Calculated properties

self-diffusion within the plane of the (10-12)[1-210] symmetric tilt grain boundary of Ti (hcp) | DFT-PBEsol (remark: the same calculation in r2SCAN missed its lab check) | Ti self-interstitial migration energy along [1-210] 0.19 eV | Ti self-interstitial migration energy along [10-1-1] 0.43 eV